Simulation summary

- cyclopentadienyl dissociation to cyclo[CCHCHCHCH] + H on NiSi(111) (Ni/Si-terminated, all species adsorbed): harmonic transition-state theory on optB88-vdW//rev-vdW-DF2 (remark: the same calculation in rev-vdW-DF2 missed its lab check on barriers) log10 kf(200 °C) in s⁻¹ -2.8, log10 kf(300 °C) in s⁻¹ 0.1, log10 kf(400 °C) in s⁻¹ 2.1, log10 of the reverse rate constant in s⁻¹ at 300 °C, per site at unit coverages 0.9
- BO* + * → B* + O* on Ru(0001), with * a surface site: harmonic transition-state theory on r2SCAN+rVV10//rev-vdW-DF2 (remark: the same calculation in rev-vdW-DF2 missed its lab check on barriers) log10 kf(200 °C) in s⁻¹ -8.8, log10 kf(300 °C) in s⁻¹ -5.1, log10 kf(400 °C) in s⁻¹ -2.6, log10 of the reverse rate constant in s⁻¹ at 300 °C, per site at unit coverages -2.0
- the reaction Ti(NH)I2* + H* → Ti(NH)I* + HI* on N/Ti-terminated TiN(100): harmonic transition-state theory on RPBE//rev-vdW-DF2 (remark: only an estimate, as no saddle converged) 200 °C forward rate constant per site at unit coverages, log10(k/s⁻¹) -8.2, 300 °C forward rate constant per site at unit coverages, log10(k/s⁻¹) -4.5, 400 °C forward rate constant per site at unit coverages, log10(k/s⁻¹) -1.9, log10 of the reverse rate constant in s⁻¹ at 300 °C, per site at unit coverages 11.9
- dissociation of adsorbed (CH3)3CNH into adsorbed (CH3)3CN and H on Mo(111): harmonic transition-state theory on r2SCAN+rVV10//rev-vdW-DF2 (remark: the same calculation in rev-vdW-DF2 missed its lab check on barriers) log10 kf(200 °C) in s⁻¹ 4.3, log10 kf(300 °C) in s⁻¹ 5.9, log10 kf(400 °C) in s⁻¹ 7.1, log10 of the reverse rate constant in s⁻¹ at 300 °C, per site at unit coverages 2.7
- dissociation of adsorbed CH2CNCH into adsorbed CHCNCH and H on Ir(111): harmonic transition-state theory on r2SCAN+rVV10//rev-vdW-DF2 (remark: the same calculation in rev-vdW-DF2 missed its lab check on barriers) log10 kf(200 °C) in s⁻¹ 10.7, log10 kf(300 °C) in s⁻¹ 11.1, log10 kf(400 °C) in s⁻¹ 11.4, log10 of the reverse rate constant in s⁻¹ at 300 °C, per site at unit coverages 7.2
- elementary step SiF3CH3* + * → CH3* + SiF3* on Si-terminated CoSi2(111): harmonic transition-state theory on optB88-vdW//rev-vdW-DF2 (remark: the same calculation in rev-vdW-DF2 missed its lab check on barriers) log10 kf(200 °C) in s⁻¹ -11.0, log10 kf(300 °C) in s⁻¹ -7.1, log10 kf(400 °C) in s⁻¹ -4.4, log10 of the reverse rate constant in s⁻¹ at 300 °C, per site at unit coverages -9.6, log₁₀ of the surface reaction probability per collision from the gas phase at 300 °C -19.7
- H atom transfer from adsorbed CH3CHC to the Al-terminated Al3Ta(110) surface, leaving CH2CHC*: harmonic transition-state theory on r2SCAN+rVV10//rev-vdW-DF2 (remark: the same calculation in rev-vdW-DF2 missed its lab check on barriers) log10 kf(200 °C) in s⁻¹ -1.9, log10 kf(300 °C) in s⁻¹ 0.7, log10 kf(400 °C) in s⁻¹ 2.6, log10 of the reverse rate constant in s⁻¹ at 300 °C, per site at unit coverages 6.3
- decomposition of chemisorbed or physisorbed Al(CH2CHCH2)I to surface-bound Al(CH2CHCH2) and I on Al/Co-terminated CoAl(110): harmonic transition-state theory on r2SCAN+rVV10//rev-vdW-DF2 (remark: the same calculation in rev-vdW-DF2 missed its lab check on barriers; the slab's lower magnetic state isn't used) log10 kf(200 °C) in s⁻¹ 11.3, log10 kf(300 °C) in s⁻¹ 11.4, log10 kf(400 °C) in s⁻¹ 11.5, log10 of the reverse rate constant in s⁻¹ at 300 °C, per site at unit coverages 6.4
- the reaction SiH4* + Cl* → SiH3* + HCl* on Si-terminated hexagonal MoSi2(10-11): harmonic transition-state theory on RPBE//rev-vdW-DF2 200 °C forward rate constant per site at unit coverages, log10(k/s⁻¹) -5.1, 300 °C forward rate constant per site at unit coverages, log10(k/s⁻¹) -2.1, 400 °C forward rate constant per site at unit coverages, log10(k/s⁻¹) 0.0, log10 of the reverse rate constant in s⁻¹ at 300 °C, per site at unit coverages 2.2
- decomposition of chemisorbed or physisorbed HCN to surface-bound CN and H on Al/Ni-terminated NiAl(110): harmonic transition-state theory on rev-vdW-DF2 (remark: this method missed its lab check on barriers) log10 kf(200 °C) in s⁻¹ 3.6, log10 kf(300 °C) in s⁻¹ 5.3, log10 kf(400 °C) in s⁻¹ 6.5, log10 of the reverse rate constant in s⁻¹ at 300 °C, per site at unit coverages 3.8, log₁₀ of the surface reaction probability per collision from the gas phase at 300 °C -1.1
- dissociation of adsorbed W(CH3)Br into adsorbed W(CH3) and Br on W(110): harmonic transition-state theory on RPBE//rev-vdW-DF2 log10 kf(200 °C) in s⁻¹ 6.6, log10 kf(300 °C) in s⁻¹ 7.7, log10 kf(400 °C) in s⁻¹ 8.4, log10 of the reverse rate constant in s⁻¹ at 300 °C, per site at unit coverages 7.5
- H atom transfer from adsorbed CH3C(CH3)NCHC to the Si-terminated NiSi2(111) surface, leaving CH3C(CH2)NCHC*: harmonic transition-state theory on rev-vdW-DF2 (remark: this method missed its lab check on barriers) log10 kf(200 °C) in s⁻¹ 7.3, log10 kf(300 °C) in s⁻¹ 8.1, log10 kf(400 °C) in s⁻¹ 8.7, log10 of the reverse rate constant in s⁻¹ at 300 °C, per site at unit coverages 8.4
- reaction Rh(acac)(CO)2* + O* → Rh(CO)2* + CH3C(O)2CHC(CH3)O* on Rh(111), acac: acetylacetonate: harmonic transition-state theory on optB88-vdW//rev-vdW-DF2 (remark: the same calculation in rev-vdW-DF2 missed its lab check on barriers; the saddle is only one stage's, and another may be higher; DFT didn't follow the whole path) 200 °C forward rate constant per site at unit coverages, log10(k/s⁻¹) -4.3, 300 °C forward rate constant per site at unit coverages, log10(k/s⁻¹) -1.2, 400 °C forward rate constant per site at unit coverages, log10(k/s⁻¹) 1.0, log10 of the reverse rate constant in s⁻¹ at 300 °C, per site at unit coverages 9.8
- reaction Mo((CH3)3CN)(NH3)* → Mo((CH3)3CNH)(NH2)* on Mo/N-terminated β-Mo2N(001): harmonic transition-state theory on optB88-vdW//rev-vdW-DF2 (remark: the same calculation in rev-vdW-DF2 missed its lab check on barriers) log10 kf(200 °C) in s⁻¹ -0.2, log10 kf(300 °C) in s⁻¹ 2.0, log10 kf(400 °C) in s⁻¹ 3.6
- decomposition of chemisorbed or physisorbed PF3 to surface-bound PF2 and F on Al/Ir-terminated IrAl(110): harmonic transition-state theory on RPBE//rev-vdW-DF2 (remark: no saddle, as the path falls straight to the products) log10 kf(200 °C) in s⁻¹ 7.6, log10 kf(300 °C) in s⁻¹ 8.5, log10 kf(400 °C) in s⁻¹ 9.1, log10 of the reverse rate constant in s⁻¹ at 300 °C, per site at unit coverages 7.0, log₁₀ of the surface reaction probability per collision from the gas phase at 300 °C 0.0
- reaction TiCp2* → Ti(Cp)* + (Cp)* on Al-terminated Al3Ti(110): harmonic transition-state theory on rev-vdW-DF2 (remark: this method missed its lab check on barriers; a bond is so stretched that an adsorbate may be little more than its pieces) log10 kf(200 °C) in s⁻¹ 11.2, log10 kf(300 °C) in s⁻¹ 11.5, log10 kf(400 °C) in s⁻¹ 11.6
- the reaction Co(iPr-dad)* → Co(CH3CH(CH3)NCHCNCH(CH3)CH3)* + H* on Co/Si-terminated CoSi(100), iPr-dad: 1,4-diisopropyl-1,4-diazabutadiene: harmonic transition-state theory on rev-vdW-DF2 (remark: this method missed its lab check on barriers; the program warned about an electronic state) log10 kf(200 °C) in s⁻¹ 8.5, log10 kf(300 °C) in s⁻¹ 9.5, log10 kf(400 °C) in s⁻¹ 10.2, log10 of the reverse rate constant in s⁻¹ at 300 °C, per site at unit coverages 8.2
- H atom transfer from adsorbed SiH3N(CH3)2 to the Si-terminated Mo3Si(110) surface, leaving SiH2N(CH3)2*: harmonic transition-state theory on r2SCAN+rVV10//rev-vdW-DF2 (remark: the same calculation in rev-vdW-DF2 missed its lab check on barriers) log10 kf(200 °C) in s⁻¹ 10.2, log10 kf(300 °C) in s⁻¹ 10.8, log10 kf(400 °C) in s⁻¹ 11.2, log₁₀ of the surface reaction probability per collision from the gas phase at 300 °C 0.0
- surface reaction CNH(ads) → NH(ads) + C(ads) on the Si/Ti-terminated (131) face of C54-TiSi2 (lattice parameters a < b < c): harmonic transition-state theory on RPBE//rev-vdW-DF2 log10 kf(200 °C) in s⁻¹ 0.4, log10 kf(300 °C) in s⁻¹ 2.7, log10 kf(400 °C) in s⁻¹ 4.3
- the reaction CH2CCCCH2* → CH2CC* + CH2C* on Ru/Si-terminated CsCl-type RuSi(110): harmonic transition-state theory on optB88-vdW//rev-vdW-DF2 (remark: the same calculation in rev-vdW-DF2 missed its lab check on barriers) log10 kf(200 °C) in s⁻¹ 6.0, log10 kf(300 °C) in s⁻¹ 7.4, log10 kf(400 °C) in s⁻¹ 8.3, log10 of the reverse rate constant in s⁻¹ at 300 °C, per site at unit coverages 4.1, log₁₀ of the surface reaction probability per collision from the gas phase at 300 °C 0.0
- elementary step SiIOCH3* + * → CH3O* + SiI* on Si-terminated NbSi2(10-12): harmonic transition-state theory on r2SCAN+rVV10//rev-vdW-DF2 (remark: the same calculation in rev-vdW-DF2 missed its lab check on barriers; the surface itself rearranges; the barrier may be too low, as DFT didn't follow the whole path) log10 kf(200 °C) in s⁻¹ 12.3, log10 kf(300 °C) in s⁻¹ 12.4, log10 kf(400 °C) in s⁻¹ 12.5
- reaction CH3CCH(a) → CH2CCH(a) + H(a) on IrSi(011), Si termination, b < a < c axis convention: harmonic transition-state theory on r2SCAN+rVV10//rev-vdW-DF2 (remark: the same calculation in rev-vdW-DF2 missed its lab check on barriers) log10 kf(200 °C) in s⁻¹ 3.1, log10 kf(300 °C) in s⁻¹ 4.8, log10 kf(400 °C) in s⁻¹ 6.0, log10 of the reverse rate constant in s⁻¹ at 300 °C, per site at unit coverages 6.3, log₁₀ of the surface reaction probability per collision from the gas phase at 300 °C 0.0
- dissociation of adsorbed SiH3I into adsorbed SiH2I and H on Cu(111): harmonic transition-state theory on RPBE//rev-vdW-DF2 (remark: the reactant is unbound in this method, so this means little) log10 kf(200 °C) in s⁻¹ 13.0, log10 kf(300 °C) in s⁻¹ 13.0, log10 kf(400 °C) in s⁻¹ 13.1
- reaction CuCl* → Cu* + Cl* on Al-terminated θ-CuAl2(001) precovered with 3.4 CH3CH(CH2)CH3 per nm², 1.46 nm² cell: harmonic transition-state theory on optB88-vdW//rev-vdW-DF2 (remark: the same calculation in rev-vdW-DF2 missed its lab check on clean surfaces' barriers; the surface itself rearranges; the layer rearranges into a higher form than its reference, and a lower one may exist; no saddle, as the path falls straight to the products) log10 kf(200 °C) in s⁻¹ 10.2, log10 kf(300 °C) in s⁻¹ 10.5, log10 kf(400 °C) in s⁻¹ 10.7, log10 of the reverse rate constant in s⁻¹ at 300 °C, per site at unit coverages 4.7, log10 of the probability of reaction per impinging gas molecule at 300 °C, provided the layer does not block it 0.0